Q: What does isotropic Eliashberg theory in r²SCAN give for ZrNbB$_{3}$ (Cmcm, no. 63)?
A: The isotropic Eliashberg T$_{c}$ (r2SCAN) is 0.0 K.

Task: estimate the isotropic Eliashberg theory in r²SCAN result for orthorhombic Ni$_{3}$Sn$_{2}$.
Answer: isotropic Eliashberg T$_{c}$ (r2SCAN) 0.0 K

Task: estimate the isotropic Eliashberg theory in r²SCAN result for Ba$_{2}$Ni$_{5}$Si$_{4}$ (C2/m, no. 12).
Answer: isotropic Eliashberg T$_{c}$ (r2SCAN) 1.2 K